Computed values

* Mg2La3Cd (Amm2, no. 38): r²SCAN average distance d_avg from Cd to the 14 nearest atoms 3.623 Å